Computed values

* LiScSb (P4/nmm), (001)-oriented surface, slab: large: RPBE RPBE adsorption energy of O -2.095 eV
* ThFe4Al8 (I4/mmm), (100)-oriented surface: RPBE RPBE adsorption energy of O -1.76 eV, RPBE adsorption energy of N -1.50 eV, RPBE adsorption energy of N relative to that of O 0.268 eV
* zeta-CoZn13: RPBE (remark: +0.08 eV and −0.14 eV on other faces) RPBE adsorption energy of O 0.22 eV
* ZrBeB (P63/mmc), (10-12) surface, slab: large: RPBE RPBE adsorption energy of O -2.804 eV
* Heusler LiAg2Sn (Fm-3m), (110) surface: RPBE RPBE adsorption energy of O 0.70 eV, RPBE Ead(CO) -0.28 eV, RPBE adsorption energy of O relative to that of CO 0.98 eV
* Pd2Sb3Se (P-3m1), (0001)-oriented surface, slab: large: RPBE RPBE adsorption energy of O 1.13 eV
* DyIrAl (Pnma), (101)-oriented surface: RPBE RPBE adsorption energy of O -2.08 eV, RPBE adsorption energy of C 2.11 eV, RPBE adsorption energy of C relative to that of O 4.196 eV
* Fe8Ga (I4/mmm), (110) surface: RPBE RPBE adsorption energy of O -0.67 eV, RPBE adsorption energy of C 1.09 eV, RPBE adsorption energy of C relative to that of O 1.765 eV
* Eu2TiO4 (I4/mmm), (001)-oriented surface: RPBE RPBE adsorption energy of O 2.39 eV, RPBE Ead(CO) -0.40 eV, RPBE adsorption energy of O relative to that of CO 2.79 eV
* Ce2PbC2 (C2/c), (101)-oriented surface: RPBE RPBE adsorption energy of O -1.33 eV
* Fe5Ge (P-3m1), (11-20)-oriented surface, slab: large: RPBE RPBE adsorption energy of O -0.679 eV
* CuAsTe (Pnma), (100)-oriented surface: RPBE (remark: relaxed again to a volume 9% larger than its try's) RPBE adsorption energy of O 1.482 eV, RPBE Ead(OOH) 4.29 eV, RPBE adsorption energy of O relative to that of OOH -2.81 eV
* gamma-TiAl, (101)-oriented surface, slab: large: RPBE RPBE adsorption energy of O -2.486 eV
* Sc2Hf3N4 (P-3m1), (10-13) surface: RPBE RPBE adsorption energy of O -3.32 eV, RPBE adsorption energy of C 1.02 eV, RPBE adsorption energy of C relative to that of O 4.34 eV
* Nb4AlC3 MAX phase, (0001)-oriented surface, slab: large: RPBE RPBE adsorption energy of O -1.846 eV
* CaPtCu4 (Cmmm), slab: large: RPBE (remark: −0.30 eV and −0.27 eV on other faces) RPBE adsorption energy of O -1.168 eV